A free-standing 0.48 nm diameter [100] nanowire of PtAl (space group P213) (6 atoms per repeat, as Al3Pt3) was studied in PBEsol on rescaled r²SCAN geometries (remark: not checked against measurements; partly reconstructed from the ideal cut), where its excess energy with respect to bulk at 0 K equals 1.489 eV/atom and its surface excess energy based on nominal area at 0 K equals 1.97 J m⁻².
Within PBEsol on rescaled r²SCAN geometries, a freestanding 0.45 nm thick membrane with (112) surface orientation, made of tetragonal NbAs (space group I4<sub>1</sub>md, tetragonal) (asymmetric slab of 4 atomic layers, Nb-terminated top surface) (remark: not checked against measurements) is found to have an excess energy with respect to bulk at 0 K of 0.806 eV/atom and a surface excess energy based on nominal area at 0 K of 1.68 J m⁻².
Within PBEsol on rescaled r²SCAN geometries, a freestanding 1.71-nm-diameter nanowire oriented along the [110] direction of cubic Mo (space group Im-3m, cubic) (65 atoms/cell) (remark: not checked against measurements) is found to have an excess energy with respect to bulk at 0 K of 0.766 eV/atom and a surface excess energy based on nominal area at 0 K of 3.39 J m⁻².
A freestanding 0.84 nm thick membrane with (100) surface orientation, made of orthorhombic PtSi (space group Pnma, orthorhombic) (12-atomic-layer slab, Si-terminated on both sides, unrelaxed spacing of 0.96 Å to the subsurface Pt layer) was studied in PBEsol on rescaled r²SCAN geometries (remark: not checked against measurements), where its excess energy with respect to bulk at 0 K equals 0.391 eV/atom and its surface excess energy based on nominal area at 0 K equals 1.76 J m⁻².
A free-standing 1.88 nm thick (110) film of CoSi2 (space group Fm-3m) (10 atomic layers) was studied in r2SCAN (remark: not checked against measurements), where its excess energy with respect to bulk at 0 K equals 0.160 eV/atom and its surface excess energy based on nominal area at 0 K equals 1.93 J m⁻².
A free-standing 1.04 nm thick (100) film of RhAl (space group Pm-3m) (7 atomic layers, both faces Al-terminated) was studied in r2SCAN (remark: not checked against measurements; the relaxation wasn't fully converged; magnetic here, unlike the bulk, perhaps spuriously), where its E − E<sub>bulk</sub> per atom (0 K, μ of excess atoms set to that of metallic Al) equals 0.265 eV/atom and its nominal-area surface energy γ (0 K, excess atoms at the chemical potential of bulk Al metal) equals 1.68 J m⁻².
A freestanding 0.42 nm thick membrane with (110) surface orientation, made of cubic Pt (space group Fm-3m, cubic) (number of atomic layers N = 3) was studied in RPBE on rescaled PBEsol geometries (remark: not checked against measurements), where its excess energy with respect to bulk at 0 K equals 0.783 eV/atom and its surface excess energy based on nominal area at 0 K equals 1.67 J m⁻².
A freestanding 0.6-nm-diameter nanowire oriented along the [111] direction of cubic Mo<sub>3</sub>Al (space group Pm-3n, cubic) (16-atom Al<sub>4</sub>Mo<sub>12</sub> repeat unit) was studied in PBEsol on rescaled r²SCAN geometries (remark: not checked against measurements), where its excess energy with respect to bulk at 0 K equals 2.005 eV/atom and its surface excess energy based on nominal area at 0 K equals 3.22 J m⁻².
Within RPBE on rescaled r²SCAN geometries, a free-standing 0.78 nm thick (001) film of WSi2 (space group I4/mmm) (6 atomic layers, both faces Si-terminated and cut 1.29 Å above the next W layer) (remark: not checked against measurements) is found to have an excess energy with respect to bulk at 0 K of 0.501 eV/atom and a surface excess energy based on nominal area at 0 K of 2.29 J m⁻².
A freestanding 1.29 nm thick membrane with (100) surface orientation, made of cubic NiAl (space group Pm-3m, cubic) (atomic layers: 9, termination: Al on both faces) was studied in RPBE on rescaled r²SCAN geometries (remark: not checked against measurements), where its E − E<sub>bulk</sub> per atom (0 K, μ of excess atoms set to that of metallic Al) equals 0.151 eV/atom and its nominal-area surface energy γ (0 K, excess atoms at the chemical potential of bulk Al metal) equals 1.28 J m⁻².
Within r2SCAN, a freestanding 0.55-nm-diameter nanowire oriented along the [100] direction of orthorhombic TiSi<sub>2</sub> (space group Cmcm, orthorhombic) (6-atom Ti<sub>2</sub>Si<sub>4</sub> repeat unit) (remark: not checked against measurements; magnetic here, unlike the bulk, perhaps spuriously) is found to have an excess energy with respect to bulk at 0 K of 1.410 eV/atom and a surface excess energy based on nominal area at 0 K of 2.21 J m⁻².
A freestanding 4.05 nm thick membrane with (110) surface orientation, made of cubic Cu (space group Fm-3m, cubic) (number of atomic layers N = 32) was studied in RPBE on rescaled r²SCAN geometries (remark: not checked against measurements), where its excess energy with respect to bulk at 0 K equals 0.048 eV/atom and its surface excess energy based on nominal area at 0 K equals 1.28 J m⁻².